Simulation summary

Crystal & System & Functional & Remark & Quadrupole coupling C_Q of ¹¹⁵In [MHz] \\
\hline
InGaZnO$_4$ quenched into the amorphous state at 3 K ps⁻¹ & In atom (bonded to 6 O; 3.13 Å from the defect) at interstitial H (charge -1; as a hydroxyl; nearest metals Ga at 2.3 Å, Zn at 2.5 Å, Zn at 2.6 Å, In at 3.0 Å and Zn at 3.1 Å) & LAK on r²SCAN geometries & such values missed their lab check, which had only other elements; a learned potential made the glass; it may ionize in a larger cell; metals trap two of the electrons, and in HSE06 such forms are almost never as stable as charge +1 & 164 \\